formula & space group & case & theory & remark & result \\
\hline
a shorted capacitor of polar (Pca21) Hf0.5Zr0.5O2 (001) between Mo(110) electrodes & - & 8 cation planes thick, ordered alloy, bcc Mo strained to fit the film, abrupt single-domain model, polarization counted from cubic fluorite, with 1/2 N added for each outermost cation at its top interface, at the top electrode & r2SCAN+rVV10 & this method missed its lab check; includes any change in the interface's bonding & change in the electron barrier on polarization switching (pointing away from the electrode minus toward it) -0.08 eV; change in the electron barrier on polarization switching (pointing away from the electrode minus toward it, scaled to a thick film) -0.08 eV; effective screening length -0.007 Å \\
iridium monosilicide (IrSi) & Pnma, no. 62 & slip on (001) with slip vector [010], 0.80 Å gap between the atomic planes sheared past each other, unit cell with b < a < c & r²SCAN & - & slip vector length 3.259 Å \\